DFT results

1. (2×2)-O_hcp/Ru(0001) at θ_O = 0.25, F atom (in F3S; bonded to S; one of 3 alike) of reacted SF4 (split into F3S (on Ru) and F (on Ru)), adsorption density 0.99 nm⁻²: r²SCAN on r²SCAN+rVV10 geometries (remark: other products may be lower) Bader charge of F (ground state) -0.67 e, Bader charge of F (with the core hole, counting its charge) 0.00 e, adsorbate's gain of Bader electrons with the core hole (which overstates the charge transfer) 0.74
2. OH/H-terminated AlN(10-10) (one OH on each surface Al, one H on each surface N), band of the O-H stretch of weakly hydrogen-bonded OH bonded to Al (6 modes per cell), cell covering 0.9 square nanometres: PBEsol mean length of the stretching bonds 0.977 Å
3. Rh(C2H4)Cp adsorbed on Al/Rh-terminated RhAl(110): RPBE//rev-vdW-DF2 (remark: the same calculation in rev-vdW-DF2 missed its lab check) formation energy (against Rh(s), CH4(g) and H2(g)) 9.03 eV
4. surface-bound CH2CHCH on silicon-terminated C54-TiSi2(111): RPBE//rev-vdW-DF2 (remark: the same calculation in rev-vdW-DF2 missed its lab check) formation energy (against CH4(g) and H2(g)) 3.82 eV
5. H2Se precursor or gas species adsorbed on hydroxylated anatase TiO2(001), terminal OH site density 4.7/nm², molecularly adsorbed at 0.78 per nm²: r²SCAN+rVV10 (remark: not checked against measurements; the real surface's reconstruction is left out) adsorption energy (negative if bound) -0.43 eV
6. gaseous SiMe3(dmae), name: (2-dimethylaminoethoxy)trimethylsilane: binary-encounter-Bethe (BEB) theory on Hartree-Fock orbitals with an ωB97M-V threshold (remark: not checked against measurements) total electron-impact ionization cross section at 10 eV 0.266 Å², total electron-impact ionization cross section at 12 eV 0.761 Å², total electron-impact ionization cross section at 15 eV 2.47 Å², total electron-impact ionization cross section at 20 eV 7.98 Å², total electron-impact ionization cross section at 30 eV 16.5 Å², total electron-impact ionization cross section at 50 eV 23.8 Å²
7. bcc Mo Σ3[1-10](22-1)/(001) ATGB: r2SCAN (remark: not checked against measurements) work of separation 5.32 J/m²
8. a Si dangling bond (backed by three C) near the interface of SiO2 on the polar faces of 4H-SiC, 0.8 Å into the 4H-SiC from interface 1, the Si face, (0001), of 4H-SiC against SiO2, total charge 0, reaction: Si• + H2O → Si-OH + H: LC-ωPBE (remark: one path at one site in one model; the released atom ends up bonded, not free; not checked against measurements) forward barrier 1.33 eV, reverse barrier 2.97 eV, reaction energy (final less initial state) -1.64 eV
9. gaseous SnBr2, name: tin dibromide: ωB97M-V//ωB97X-D3(BJ) Br 4p share of the orbital emptied by vertical ionization 57 %, Sn 5s share of the orbital emptied by vertical ionization 23 %, Sn 5p share of the orbital emptied by vertical ionization 17 %, root-mean-square radius of the orbital emptied by vertical ionization 2.3 Å
10. amorphous Ga2O3, O atom (bonded to 3 Ga; 2.67 Å from the defect) at an O vacancy holding one H (charge +1; as H on metal; the missing O was bonded to 3 Ga; nearest metals Ga at 1.8 Å, Ga at 1.8 Å, Ga at 2.6 Å, Ga at 3.1 Å and Ga at 3.4 Å): r2SCAN (remark: not checked against measurements; a learned potential made the glass; without the cell's charged background, about 0.2 eV higher per unit of positive charge; with the core hole its sign may differ) initial-state O 1s binding-energy shift (relative to its element's mean in the defect-free film) 0.53 eV, initial-state O 1s binding-energy shift (relative to the same atom without the defect) 0.41 eV
11. alpha-silicon nitride (P31c, no. 159), Au replacing Si (Au_Si), Wyckoff 6c, CN = 4 (N), d_avg = 1.74 Å: r2SCAN Bader charge of the Au atom (defect charge +2) 1.17 e, Bader charge of the Au atom (defect charge 0) 0.98 e, Bader charge of the Au atom (defect charge -2) 0.55 e, Bader charge of the Au atom (defect charge -3) 0.25 e
12. dissociation of adsorbed CF2O into adsorbed CFO and F on Ir(211): rev-vdW-DF2 (remark: this method missed its lab check) activation barrier from the adsorbed reactant 0.31 eV, energy of the transition state relative to the gas-phase reactant -0.78 eV
13. antipolar orthorhombic (Pbca) Hf0.5Zr0.5O2 doped with 12.5 cat.% Al, charge-compensated by oxygen vacancies on 3.12% of the O sites, no applied stress, one SQS realization with cell contents Hf14Zr14Al4O62: PBEsol (remark: not checked against measurements; the polar phase is strongly distorted; a more distorted form of the stress-free polar phase is lower) energy relative to the polar Pca21 phase -1.8 meV per formula unit
14. diamond-cubic germanium (Fd-3m, no. 227), As–B complex (As_Ge–B_Ge), at the measured lattice, charge 0, atom: As with 1 B at 2.18 Å and 3 Ge at 2.52 Å, part of the defect: r2SCAN Bader charge of As (ground state) -0.35 e
15. Ru(0001), with a full layer of H in fcc hollows versus amorphous SiO2 with 4.1 OH per nm², initial uptake of HfCl4 after the inhibitor (dimethylamino)trimethylsilane (100 Pa; a layer with a one-molecule gap in each cell wherever it stays), p_precursor = 10 Pa: transition-state theory on optB88-vdW//r²SCAN+rVV10 (no better than guessing on published processes) (remark: r2SCAN+rVV10 missed its lab check on sticking probabilities; first steps on ideal surfaces, not a film's selectivity; one patch of a glass that a learned potential made; the limits are for a further step that takes 1 s or no time; the slab has a lower form; this approach missed its lab check on selectivity; uptake on SiO2 may be too high) lower limit of log10 of the uptake rate on H-covered Ru over that on SiO2 (150 °C) -17.5, lower limit of log10 of the uptake rate on H-covered Ru over that on SiO2 (250 °C) -16.7, upper limit of log10 of the uptake rate on H-covered Ru over that on SiO2 (150 °C) -12.4, upper limit of log10 of the uptake rate on H-covered Ru over that on SiO2 (250 °C) -10.2
16. Zn2SiO4 in non-crystalline form, reaction Si-O + H2O → Si-OH + H-O of one molecule with one Si-O bond, for cleavage of one typical Si–O bond of length 1.65 Å, Si center bound to 4 O, departing O bound to 1 Si and 2 Zn, angles at O of 117° and 134° to the bond: PBE0-D3(BJ) on r²SCAN+rVV10 geometries (remark: barely checked against measurements; a learned potential made the glass; other bonds change too; probably about 0.2 eV too low, to judge by coupled cluster on molecules; the search is unsure in glasses with a metal; the highest of 2 saddles; includes the molecule's move from another atom, where it may react more easily) activation barrier (from the molecule's lowest state beside the bond) 2.22 eV
17. bare amorphous Al2O3, ligand transfer O* + SF4 → O-SF3* + F*, which hands F to a top Al atom (originally bonded to 3 O), 1.11 nm² cell: rev-vdW-DF2//r²SCAN+rVV10 (remark: not checked against measurements; a ligand has nearly transferred in the adsorbed state; one patch of a glass that a learned potential made) adsorption energy before reaction (negative if bound) -1.09 eV
18. Al + Cs system (two neutral atoms in free space), zero of energy at infinitely separated atoms, lowest electronic state obtained: scalar-relativistic Hartree-Fock (remark: not checked against measurements) interaction energy (1.2 Å apart) 74.04 eV, interaction energy (1.3 Å apart) 53.94 eV, interaction energy (1.4 Å apart) 39.16 eV, interaction energy (1.5 Å apart) 28.36 eV, interaction energy (1.6 Å apart) 20.56 eV, interaction energy (1.8 Å apart) 10.98 eV
19. aqueous conversion of [In(NH3)(OH)(H2O)4]²⁺ (octahedral, singlet) to [In(NH3)(OH)(H2O)3]²⁺ (trigonal bipyramidal, singlet), reaction balanced with liquid water: r²SCAN-D4/SMD//B3LYP-D4 with no outer waters (remark: not checked against measurements) standard Gibbs energy change at 25 °C 26.7 kJ/mol
20. antiperovskite TlSc3C, after r2SCAN structural relaxation: HSE06 + Boltzmann transport with a constant mean free path (remark: the same calculation in r2SCAN missed its lab check; its Fermi surface is small, so slight doping could change this greatly) ordinary weak-field Hall coefficient at 295 K (negative if electron-like) -263 ×10⁻¹⁰ m³/C
21. dissociation of adsorbed NHN into adsorbed NH and adsorbed N on the N-terminated (10-11) surface of ε-TaN: optB88-vdW//rev-vdW-DF2 (remark: not checked against measurements) reaction energy (each species adsorbed separately) -1.76 eV
22. gas-phase reaction Re(CO)4 → Re(CO)3 + CO: a collision-limit estimate on CCSD(T)//PBE0-D3(BJ) (remark: not checked against measurements; the program warned about an electronic state) log10 of an upper bound on the high-pressure rate constant in s⁻¹ (200 °C) -1.9, log10 of an upper bound on the high-pressure rate constant in s⁻¹ (300 °C) 1.7, log10 of an upper bound on the high-pressure rate constant in s⁻¹ (400 °C) 4.1
23. bare Co(0001), reaction Ru(tmm)(CO)3 → Ru(tmm)(CO)2* + CO* (Ru(tmm)(CO)3 = tricarbonyl(trimethylenemethane)ruthenium) at a full inhibitor layer of acetylacetone (enol) (bound by Hacac → C5H7O2* + ½ H2; 2.7 per nm²), 1.47 nm² cell: rev-vdW-DF2//r²SCAN+rVV10 (remark: not checked against measurements; the inhibitors move aside, over an unknown barrier) reaction energy (from the separated reactants to the adsorbed products) -0.09 eV
24. h-BN (P63/mmc), vacancy of N next to interstitial H, at the measured lattice, charge +1, spin 1/2, about Cs symmetry, nucleus: B with 1 H at 1.22 Å and 2 N at 1.42 Å, 2.77 Å from the atom with the most spin: HSE06 (remark: this charge is never the stable one; in a test radical the isotropic part was over 25% off the all-electron value) principal ¹¹B hyperfine value (smallest in size) 74.8 MHz, principal ¹¹B hyperfine value (middle in size) 75.2 MHz, principal ¹¹B hyperfine value (largest in size) 103 MHz, core-polarization part of the isotropic ¹¹B hyperfine coupling -6.79 MHz
25. 4H-SiC (P63mc), F on C's site next to Ga on Si's site, 4H polytype, charge +2, C1 symmetry, atom: the defect's F, with 2 Si as neighbours: r2SCAN on-site force constant (stiffest axis, with all other atoms held) 6.13 eV/Å², on-site force constant (middle axis, with all other atoms held) 5.07 eV/Å², on-site force constant (softest axis, with all other atoms held) 2.72 eV/Å²
26. amorphous Ta2O5, one Ar atom: rev-vdW-DF2 on r²SCAN+rVV10 geometries (remark: not checked against measurements; a learned potential made the glass) solution energy at the lowest site (from the free gas, negative if bound, median over 5 cells) 0.29 eV
27. gas-phase reaction WH2Cp2 → WH2Cp + Cp: a collision-limit estimate on ωB97M-V//PBE0-D3(BJ) with Lindemann falloff (remark: not checked against measurements; unsure, as CCSD(T) disagrees; a ground state's spin is unsure; the products need a change of spin) log10 of an upper bound on the rate constant in s⁻¹ (300 °C, in 100 Pa of N2) -24.7
28. bare a-InGaZnO4 surface, Mo atom (bonded to 6 C) of intact adsorbed Mo(CO)6, adsorption density 0.86 nm⁻²: r²SCAN on r²SCAN+rVV10 geometries (remark: one small patch, and a learned potential made the glass) Bader charge of Mo (ground state) 1.41 e, Bader charge of Mo (with the core hole, counting its charge) 1.13 e, adsorbate's gain of Bader electrons with the core hole (which overstates the charge transfer) 0.08
29. Cu (Fm-3m), in hydrostatic tension: r2SCAN volume change (at 12% mean linear strain) 40.5 %, volume change (at 14% mean linear strain) 48.2 %, volume change (at 16% mean linear strain) 56.1 %, volume change (at 18% mean linear strain) 64.3 %
30. bare NiSi(010), in the setting Pnma, whose b is the shortest axis, surface Ni atom (bonded to 4 Si, and to Cl of the adsorbate; 0.2 Å above the adsorbate-free surface's top heavy atom; one of 2 alike) beside reacted MoOCl4 (split into Cl3MoO (on Ni and Si) and Cl (on Si)), coverage 0.89 per nm²: r²SCAN ΔSCF on r²SCAN+rVV10 geometries (remark: its lab check passed, but had no case like this; the thin slab distorts; the surface is metastable, as it has a lower form; other products may be lower) core-level Ni 2p3/2 binding-energy shift (relative to the substrate's own line) -0.91 eV, initial-state part of the Ni 2p3/2 shift (relative to the substrate's own line) -0.82 eV, final-state (screening) part of the Ni 2p3/2 shift (relative to the substrate's own line) -0.09 eV
31. Si(111) covered by 1 ML H (one per top Si atom), etch step (*Si)GeHF2 → *SiH + GeF2(g) (GeF2 leaving), simulation cell with a 1.15 nm² cross-section parallel to the surface: HSE06-D3(BJ)//r²SCAN+rVV10 (remark: not checked against measurements) reaction energy (to the adsorbed products, before desorption) 0.45 eV
32. B at the coincidence interface of Ru(0001) with N-terminated WC-type TaN(0001), substituting on the most compressed Ru site, one solute atom per 1.01 nm², matched at 16:13 surface cells, rotated by 13.9°, TaN strained by 2.2% and 2.2%: r2SCAN (remark: not checked against measurements; an idealized interface, with no sites tried inside the TaN) segregation energy from an interstitial site in bulk Ru (negative if bound) -0.32 eV